## Cu2Ga7Sr3 (C2/m, No. 12), Ni-for-Cu substitution, 1 out of 6
PET-OMat-S (machine-learned potential) results
ΔE_sub: -0.28 eV

## Cl6KNa2Sb (R3, No. 146), Cd-for-Na substitution (site 1 of 2), 1 out of 8
MACE-MPA-0 (machine-learned potential) results
ΔE_sub: 1.98 eV

## GeBi2Te4 (R-3m), Ca substituting for Bi, 1 in 8
PET-OMat-S (machine-learned potential) results
remark: doubtful: it includes the strain energy of another functional's geometry
ΔE_sub: -2.47 eV

## hexagonal chromium disilicide, Sn-for-Cr substitution, 1 out of 9
r²SCAN results
ΔE_sub: 7.63 eV